- GeSi2C2Sn [Imm2]: DFT (PBEsol) electronic DOS in a window of about ±0.2 eV centered on the Fermi energy 0.246 states/eV per atom
- cubic BaTiO₃, +3% biaxial strain in the (001) plane, other dimensions held: PBEsol+U E(ε) − E(0) 26.51 meV per atom, mean in-plane normal stress in the tension-positive convention 10.54 GPa
- Sn₂CO₂, ultrathin sheet, +3% biaxial strain in its plane: DFT (r2SCAN) E(ε) − E(0) 14.31 meV per atom, mean in-plane 2D stress (positive = tensile) 3.152 N/m
- Mg₂NbO₄ [Imma]: DFT (PBE) ρ 4.237 g/cm^3, nearest-neighbor distance averaged over all atoms 2.006 Å, length of lattice vector a 5.854 Å, lattice parameter b 6.285 Å, c lattice constant 8.756 Å, average Nb-site bond length (6 nearest neighbors) 2.084 Å
- Ca₆AuAl [C2/m]: PET-OMAD-S (machine-learned potential) (remark: without LO-TO splitting) highest phonon wavenumber at q = 0 (without LO–TO splitting) 239 cm-1
- InGa₃TeSe₃ [P3m1], +3.6% shear strain between [1-100] and [11-20]: PBE+D3(BJ) (remark: doubtful: the gap is so narrow that the bands may be inverted) CBM effective mass 0.07 m_e
- Mg₂TlGaI₈ [Cmmm]: SevenNet-0 (machine-learned potential) (remark: doubtful: it relaxed to a cell whose proportions differ from the given one's by over 8%; without LO-TO splitting) highest phonon wavenumber at q = 0 (without LO–TO splitting) 220 cm-1
- BaZnSe₂ [P3m1], at 2 GPa: DFT (PBE) volume change -6.596 %
- h-BN [P6₃/mmc], +1.5% uniaxial strain along [0001]: rev-vdW-DF2 ⟨ε⊥⟩ 0.004 %
- Hg2STe [P4/mmm]: DFT (PBE) (remark: doubtful) electronic DOS in a window of about ±0.2 eV centered on the Fermi energy 0.506 states/eV per atom
- In₂PAs [Cm]: GFN1-xTB (tight binding) G_VRH 18.90 GPa, Hill-averaged Young's modulus 51.29 GPa, ν (Hill average) 0.357, empirically estimated Vickers hardness 2.854 GPa, vL (polycrystal) 4.077 km/s, transverse sound velocity vt of the polycrystalline aggregate 1.923 km/s
- 4H-SiC [P63mc], started as P63mc: rSCAN (remark: doubtful: it includes the strain energy of another functional's geometry) enthalpy of formation -0.36 eV per atom [experiment: formation enthalpy -66.6 kJ/mol (4H)]